Simulation summary

Q: What does PBEsol, with the gap widened to HSE06's give for tetragonal Cu2AuNbTe4 (P-42m, no. 111) (carriers: holes)?
A: The ion-clamped dielectric constant (Eg increased to the HSE06 value) is 9.6 and the static dielectric constant with the band gap corrected to the HSE06 value is 10.2.

Task: estimate the PBEsol, with the gap widened to HSE06's result for orthorhombic ZnSb2 (Pna2_1, no. 33) (carriers: electrons).
Answer: ion-clamped dielectric constant (Eg increased to the HSE06 value) 12.9 and static dielectric constant with the band gap corrected to the HSE06 value 13.7

Q: What does PBEsol, with the gap widened to HSE06's give for tetragonal Ag2AlBSe4 (I-4, no. 82)?
A: The ion-clamped dielectric constant (Eg increased to the HSE06 value) is 6.7 and the static dielectric constant with the band gap corrected to the HSE06 value is 9.3.

Task: estimate the PBEsol, with the gap widened to HSE06's result for hexagonal WSeS (P6_3mc, no. 186) (carriers: holes).
Answer: ion-clamped dielectric constant (Eg increased to the HSE06 value) 11.5 and static dielectric constant with the band gap corrected to the HSE06 value 11.7

Q: What does PBEsol, with the gap widened to HSE06's give for Cd2AsI (I-42d) (carriers: holes)?
A: The ion-clamped dielectric constant (Eg increased to the HSE06 value) is 6.8 and the static dielectric constant with the band gap corrected to the HSE06 value is 12.1.

Task: estimate the PBEsol, with the gap widened to HSE06's result for tetragonal CdBeSe2 (I-42d, no. 122) (carriers: holes).
Answer: ion-clamped dielectric constant (Eg increased to the HSE06 value) 6.0 and static dielectric constant with the band gap corrected to the HSE06 value 9.3

Q: What does PBEsol, with the gap widened to HSE06's give for rhombohedral InAlO3 (R3c, no. 161) (carriers: electrons)?
A: The ion-clamped dielectric constant (Eg increased to the HSE06 value) is 3.8 and the static dielectric constant with the band gap corrected to the HSE06 value is 12.8.

Q: What does PBEsol, with the gap widened to HSE06's give for orthorhombic ScSbTe3 (Pnma, no. 62)?
A: The ion-clamped dielectric constant (Eg increased to the HSE06 value) is 15.2 and the static dielectric constant with the band gap corrected to the HSE06 value is 27.9.

Q: What does PBEsol, with the gap widened to HSE06's give for tetragonal PtS?
A: The ion-clamped dielectric constant (Eg increased to the HSE06 value) is 11.5 and the static dielectric constant with the band gap corrected to the HSE06 value is 12.6.

Task: estimate the PBEsol, with the gap widened to HSE06's result for hexagonal WMoSe4 (P-6m2, no. 187) (carriers: electrons).
Answer: ion-clamped dielectric constant (Eg increased to the HSE06 value) 11.5 and static dielectric constant with the band gap corrected to the HSE06 value 11.8

Q: What does PBEsol, with the gap widened to HSE06's give for rhombohedral SnGeO3 (R-3, no. 148) (carriers: holes)?
A: The ion-clamped dielectric constant (Eg increased to the HSE06 value) is 4.1 and the static dielectric constant with the band gap corrected to the HSE06 value is 9.3.

Task: estimate the PBEsol, with the gap widened to HSE06's result for rhombohedral InGaO3 (R3c, no. 161) (carriers: electrons).
Answer: ion-clamped dielectric constant (Eg increased to the HSE06 value) 4.2 and static dielectric constant with the band gap corrected to the HSE06 value 14.7

Task: estimate the PBEsol, with the gap widened to HSE06's result for rhombohedral SnSe2 (R-3m, no. 166) (carriers: electrons).
Answer: ion-clamped dielectric constant (Eg increased to the HSE06 value) 8.5 and static dielectric constant with the band gap corrected to the HSE06 value 15.9

Q: What does PBEsol, with the gap widened to HSE06's give for HgCdBe2Te4 (I-42m) (carriers: holes)?
A: The ion-clamped dielectric constant (Eg increased to the HSE06 value) is 8.2 and the static dielectric constant with the band gap corrected to the HSE06 value is 11.9.

Task: estimate the PBEsol, with the gap widened to HSE06's result for GeBr4 (P-43m) (carriers: electrons).
Answer: ion-clamped dielectric constant (Eg increased to the HSE06 value) 2.9 and static dielectric constant with the band gap corrected to the HSE06 value 3.4

Task: estimate the PBEsol, with the gap widened to HSE06's result for CuAlS2 (Pna21) (carriers: electrons).
Answer: ion-clamped dielectric constant (Eg increased to the HSE06 value) 5.5 and static dielectric constant with the band gap corrected to the HSE06 value 7.5

Task: estimate the PBEsol, with the gap widened to HSE06's result for hexagonal SiP (P6_3/mmc, no. 194) (carriers: holes).
Answer: ion-clamped dielectric constant (Eg increased to the HSE06 value) 8.0 and static dielectric constant with the band gap corrected to the HSE06 value 8.5

Q: What does PBEsol, with the gap widened to HSE06's give for chalcopyrite CuAlTe2?
A: The ion-clamped dielectric constant (Eg increased to the HSE06 value) is 8.2 and the static dielectric constant with the band gap corrected to the HSE06 value is 9.5.

Task: estimate the PBEsol, with the gap widened to HSE06's result for MgBe4Te4S (P3m1) (carriers: holes).
Answer: ion-clamped dielectric constant (Eg increased to the HSE06 value) 6.2 and static dielectric constant with the band gap corrected to the HSE06 value 8.0

Q: What does PBEsol, with the gap widened to HSE06's give for 3C-GeC (carriers: both)?
A: The ion-clamped dielectric constant (Eg increased to the HSE06 value) is 7.3 and the static dielectric constant with the band gap corrected to the HSE06 value is 10.3.

Q: What does PBEsol, with the gap widened to HSE06's give for tetragonal ZnSiSb2 (I-42d, no. 122) (carriers: electrons)?
A: The ion-clamped dielectric constant (Eg increased to the HSE06 value) is 14.0 and the static dielectric constant with the band gap corrected to the HSE06 value is 14.9.

Task: estimate the PBEsol, with the gap widened to HSE06's result for trigonal TmAgTe2 (P-3m1, no. 164) (remark: 4f levels left out).
Answer: ion-clamped dielectric constant (Eg increased to the HSE06 value) 12.1 and static dielectric constant with the band gap corrected to the HSE06 value 28.0

Task: estimate the PBEsol, with the gap widened to HSE06's result for AgAlSeS (Cc).
Answer: ion-clamped dielectric constant (Eg increased to the HSE06 value) 5.5 and static dielectric constant with the band gap corrected to the HSE06 value 8.1

Task: estimate the PBEsol, with the gap widened to HSE06's result for 2H-MoSe2 (P6_3/mmc, no. 194).
Answer: ion-clamped dielectric constant (Eg increased to the HSE06 value) 12.0 and static dielectric constant with the band gap corrected to the HSE06 value 12.3